DFT results

α-CsHF2 (I4/mcm) was studied in DFT (r2SCAN), where its ω_max equals 1603 cm-1, its highest longitudinal-optic mode frequency at the Brillouin zone centre equals 1603 cm-1, its phonon band center equals 440 cm-1, its θD (from mean phonon frequency) equals 844 K, its width of the widest forbidden frequency range between phonon bands equals 571 cm-1 and its zero-point energy (ZPE) equals 81.9 meV atom⁻¹. monoclinic Ba2SrF8 (C2/m) was studied in DFT (r2SCAN), where its ω_max equals 382 cm-1, its highest longitudinal-optic mode frequency at the Brillouin zone centre equals 377 cm-1, its phonon band center equals 188 cm-1, its θD (from mean phonon frequency) equals 361 K, its width of the widest forbidden frequency range between phonon bands equals 45 cm-1 and its zero-point energy (ZPE) equals 35.0 meV atom⁻¹. Within r2SCAN+rVV10, monoclinic BaSrCa2Te4 (P2/m) is found to have an ω_max of 213 cm-1, a highest longitudinal-optic mode frequency at the Brillouin zone centre of 213 cm-1, a phonon band center of 107 cm-1, a θD (from mean phonon frequency) of 205 K, a width of the widest forbidden frequency range between phonon bands of 0 cm-1 and a zero-point energy (ZPE) of 19.8 meV atom⁻¹. CoMoO3(SeO3)·H2O (P-1) was studied in r2SCAN+U, where its ω_max equals 3479 cm-1, its highest longitudinal-optic mode frequency at the Brillouin zone centre equals 3479 cm-1, its phonon band center equals 595 cm-1, its θD (from mean phonon frequency) equals 1142 K, its width of the widest forbidden frequency range between phonon bands equals 1740 cm-1 and its zero-point energy (ZPE) equals 110.7 meV atom⁻¹. trigonal Cd2SeS (P3m1) was studied in r2SCAN+rVV10, where its ω_max equals 293 cm-1, its highest longitudinal-optic mode frequency at the Brillouin zone centre equals 293 cm-1, its phonon band center equals 148 cm-1, its θD (from mean phonon frequency) equals 284 K, its width of the widest forbidden frequency range between phonon bands equals 38 cm-1 and its zero-point energy (ZPE) equals 27.6 meV atom⁻¹. tetragonal YCuOSe (P4/nmm) was studied in DFT (r2SCAN), where its ω_max equals 600 cm-1, its highest longitudinal-optic mode frequency at the Brillouin zone centre equals 581 cm-1, its phonon band center equals 210 cm-1, its θD (from mean phonon frequency) equals 403 K, its width of the widest forbidden frequency range between phonon bands equals 73 cm-1 and its zero-point energy (ZPE) equals 39.1 meV atom⁻¹. Within DFT (r2SCAN), orthorhombic CrGeON (Pmc21) (remark: has imaginary modes; may be too low, without LO-TO splitting) is found to have an ω_max of 786 cm-1. tetragonal Ba4Ga4SnSe12 (P-421c) was studied in r2SCAN+rVV10, where its ω_max equals 286 cm-1, its highest longitudinal-optic mode frequency at the Brillouin zone centre equals 286 cm-1, its phonon band center equals 133 cm-1, its θD (from mean phonon frequency) equals 256 K, its width of the widest forbidden frequency range between phonon bands equals 43 cm-1 and its zero-point energy (ZPE) equals 24.8 meV atom⁻¹. Ba3Al2P4 (Pnma) was studied in r2SCAN+rVV10, where its ω_max equals 439 cm-1, its highest longitudinal-optic mode frequency at the Brillouin zone centre equals 439 cm-1, its phonon band center equals 196 cm-1, its θD (from mean phonon frequency) equals 375 K, its width of the widest forbidden frequency range between phonon bands equals 14 cm-1 and its zero-point energy (ZPE) equals 36.4 meV atom⁻¹. monoclinic BeAs2 (C2/c) was studied in DFT (r2SCAN), where its ω_max equals 603 cm-1, its phonon band center equals 291 cm-1, its θD (from mean phonon frequency) equals 559 K, its width of the widest forbidden frequency range between phonon bands equals 197 cm-1, its zero-point energy (ZPE) equals 54.2 meV atom⁻¹ and its mass-specific isochoric heat capacity at 298 K equals 0.388 J g⁻¹ K⁻¹. Within r2SCAN+U, GaWMoO6 (Pc) is found to have an ω_max of 821 cm-1, a phonon band center of 384 cm-1, a θD (from mean phonon frequency) of 737 K, a width of the widest forbidden frequency range between phonon bands of 22 cm-1, a zero-point energy (ZPE) of 71.4 meV atom⁻¹ and a mass-specific isochoric heat capacity at 298 K of 0.373 J g⁻¹ K⁻¹. monazite-type BiPO4 (P21/c) was studied in DFT (r2SCAN), where its ω_max equals 1154 cm-1, its highest longitudinal-optic mode frequency at the Brillouin zone centre equals 1154 cm-1, its phonon band center equals 442 cm-1, its θD (from mean phonon frequency) equals 848 K, its width of the widest forbidden frequency range between phonon bands equals 277 cm-1 and its zero-point energy (ZPE) equals 82.2 meV atom⁻¹. monoclinic BaSb2S4 (P21/c) was studied in r2SCAN+rVV10, where its ω_max equals 356 cm-1, its highest longitudinal-optic mode frequency at the Brillouin zone centre equals 350 cm-1, its phonon band center equals 162 cm-1, its θD (from mean phonon frequency) equals 312 K, its width of the widest forbidden frequency range between phonon bands equals 8 cm-1 and its zero-point energy (ZPE) equals 30.2 meV atom⁻¹. Within DFT (r2SCAN), triclinic AgB2S4O16 (P-1) is found to have an ω_max of 1404 cm-1, a highest longitudinal-optic mode frequency at the Brillouin zone centre of 1403 cm-1, a phonon band center of 572 cm-1, a θD (from mean phonon frequency) of 1097 K, a width of the widest forbidden frequency range between phonon bands of 138 cm-1 and a zero-point energy (ZPE) of 106.4 meV atom⁻¹. rhombohedral Pb2O3 (R-3) was studied in r2SCAN+rVV10, where its ω_max equals 550 cm-1, its phonon band center equals 255 cm-1, its θD (from mean phonon frequency) equals 489 K, its width of the widest forbidden frequency range between phonon bands equals 42 cm-1, its zero-point energy (ZPE) equals 47.4 meV atom⁻¹ and its mass-specific isochoric heat capacity at 298 K equals 0.230 J g⁻¹ K⁻¹. Within DFT (r2SCAN), cubic La3Sb5O12 (I-43m) is found to have an ω_max of 697 cm-1, a highest longitudinal-optic mode frequency at the Brillouin zone centre of 683 cm-1, a phonon band center of 288 cm-1, a θD (from mean phonon frequency) of 553 K, a width of the widest forbidden frequency range between phonon bands of 23 cm-1 and a zero-point energy (ZPE) of 53.6 meV atom⁻¹. BaMoSbO6 (P312) was studied in r2SCAN+U, where its ω_max equals 702 cm-1, its phonon band center equals 354 cm-1, its θD (from mean phonon frequency) equals 680 K, its width of the widest forbidden frequency range between phonon bands equals 46 cm-1, its zero-point energy (ZPE) equals 65.9 meV atom⁻¹ and its mass-specific isochoric heat capacity at 298 K equals 0.378 J g⁻¹ K⁻¹. Within DFT (r2SCAN), orthorhombic RuSi2 (Cmce) is found to have an ω_max of 477 cm-1, a phonon band center of 302 cm-1, a θD (from mean phonon frequency) of 579 K, a width of the widest forbidden frequency range between phonon bands of 0 cm-1, a zero-point energy (ZPE) of 56.1 meV atom⁻¹ and a mass-specific isochoric heat capacity at 298 K of 0.396 J g⁻¹ K⁻¹. Within DFT (r2SCAN), BaCu2O3 (Cmmm) is found to have an ω_max of 660 cm-1, a highest longitudinal-optic mode frequency at the Brillouin zone centre of 660 cm-1, a phonon band center of 272 cm-1, a θD (from mean phonon frequency) of 521 K, a width of the widest forbidden frequency range between phonon bands of 0 cm-1 and a zero-point energy (ZPE) of 50.5 meV atom⁻¹. Within r2SCAN+rVV10, Hg2CdSe3 (Cc) (remark: may be too low, without LO-TO splitting) is found to have an ω_max of 191 cm-1. monoclinic KYP2O7 (P21/c) was studied in DFT (r2SCAN), where its ω_max equals 1231 cm-1, its highest longitudinal-optic mode frequency at the Brillouin zone centre equals 1231 cm-1, its phonon band center equals 462 cm-1, its θD (from mean phonon frequency) equals 887 K, its width of the widest forbidden frequency range between phonon bands equals 152 cm-1 and its zero-point energy (ZPE) equals 86.0 meV atom⁻¹. Within DFT (r2SCAN), orthorhombic Ba2Lu2O5 (Ima2) is found to have an ω_max of 665 cm-1, a highest longitudinal-optic mode frequency at the Brillouin zone centre of 658 cm-1, a phonon band center of 249 cm-1, a θD (from mean phonon frequency) of 477 K, a width of the widest forbidden frequency range between phonon bands of 41 cm-1 and a zero-point energy (ZPE) of 46.2 meV atom⁻¹. hexagonal Sc3AsTe3 (P63/m) was studied in r2SCAN+rVV10 (remark: may be too low, without LO-TO splitting), where its ω_max equals 284 cm-1. trigonal Bi4SnS7 (P-3m1) was studied in r2SCAN+rVV10, where its ω_max equals 266 cm-1, its phonon band center equals 143 cm-1, its θD (from mean phonon frequency) equals 274 K, its width of the widest forbidden frequency range between phonon bands equals 0 cm-1, its zero-point energy (ZPE) equals 26.6 meV atom⁻¹ and its mass-specific isochoric heat capacity at 298 K equals 0.242 J g⁻¹ K⁻¹.